Simulation summary

According to r2SCAN, SrNiN (No. 123) has a shear modulus μ of 49.6 GPa, a Young's modulus of elasticity of 126 GPa, a lateral contraction ratio ν of 0.28, a D_calc of 5.19 g/cc, a hydrostatic bulk modulus of 86.0 GPa and a universal elastic anisotropy index of 3.5.

At the r2SCAN+rVV10 level, BaAgN (No. 12) shows a shear modulus μ of 17.3 GPa, a Young's modulus of elasticity of 46.1 GPa, a lateral contraction ratio ν of 0.33, a hydrostatic bulk modulus of 42.8 GPa, a universal elastic anisotropy index of 0.35 and a K/G of 2.60.

At the r2SCAN level, LaNiZnSn2 (No. 129) shows a shear modulus μ of 24.3 GPa, a Young's modulus of elasticity of 66.6 GPa, a lateral contraction ratio ν of 0.37 and a universal elastic anisotropy index of 1.8.

According to r2SCAN, V3CrMn (No. 63) has a shear modulus μ of 69.9 GPa, a Young's modulus of elasticity of 179 GPa and a universal elastic anisotropy index of 1.2.

According to r2SCAN, ZrCrB (No. 129) has a shear modulus μ of 82.7 GPa and a universal elastic anisotropy index of 4.8.

At the r2SCAN level, Zr4CuGa (No. 124) shows a shear modulus μ of 26.8 GPa, a Young's modulus of elasticity of 74.5 GPa, a lateral contraction ratio ν of 0.39, a hydrostatic bulk modulus of 110 GPa, a universal elastic anisotropy index of 3.4 and a K/G of 4.12.

According to r2SCAN, La2Zn4Ga3Ge (No. 115) has a shear modulus μ of 34.2 GPa, a Young's modulus of elasticity of 89.6 GPa and a universal elastic anisotropy index of 0.31.

At the r2SCAN level, V5W4Mn (P4/mmm) shows a shear modulus μ of 67.1 GPa, a Young's modulus of elasticity of 181 GPa and a universal elastic anisotropy index of 0.73.